Computed values

Calculations on vanadium on the Hf site in ScHfZr6 [Amm2] (on 1 of 4 sublattice sites) with r2SCAN yield a density of states within about 0.4 eV of the Fermi energy of 0.934 states/eV per atom.
With SOGGA, we obtain for Nb_Ir (q = 0) in TaNb5Ir2 [P-4m2] (supercell size: 32 atoms) a density of states within about 0.4 eV of the Fermi energy of 0.741 states/eV per atom.